Simulation summary

r2SCAN+rVV10 with HSE06 band edges run on tetragonal Al2SbAs (P-4m2, tetragonal), La_{Al}, chemically ordered alloy (remark: a further charge may be stable) finished: only stable charge = 0.00 e
HSE run on Zn4SeS3 (P-43m), O on Se's site, an ordered alloy finished: only stable charge = 0.00 e
r2SCAN+rVV10 with HSE06 band edges run on MgZnSe2 (P-4m2), Be on Zn's site, an ordered alloy finished: only stable charge = 0.00 e
HSE run on cubic Al3InP4 (P-43m, cubic), Sc_{Al}, chemically ordered alloy finished: only stable charge = 0.00 e
r2SCAN+rVV10 with HSE06 band edges run on Mg3CdTe4 (P-43m), interstitial K, an ordered alloy (remark: the carriers may be the host's own; a lower state may be missing; a further charge may be stable) finished: only stable charge = 1 e
DD-RSH-CAM run on In3AlAs4 (P-43m), Sc on In's site, an ordered alloy finished: only stable charge = 0.00 e
r2SCAN+rVV10 with HSE06 band edges run on zinc-blende InSb (F-43m), Gd on In's site (remark: this method missed its lab check) finished: only stable charge = 0.00 e
HSE run on luzonite AlGa3As4 (P-43m, cubic), N_{As}, chemically ordered alloy finished: only stable charge = 0.00 e
HSE run on zincblende ZnS (F-43m, cubic), Cd_{Zn} finished: only stable charge = 0.00 e
HSE run on zincblende AlSb, Er_{Al} finished: only stable charge = 0.00 e
r2SCAN with HSE06 band edges run on monoclinic B4C (Cm, monoclinic), Li_{i} (remark: the carriers may be the host's own; a lower state may be missing; a further charge may be stable) finished: only stable charge = 1 e
DD-RSH-CAM run on wurtzite CdSe (P63mc), Mn on Cd's site (remark: this method missed its lab check) finished: only stable charge = 0.00 e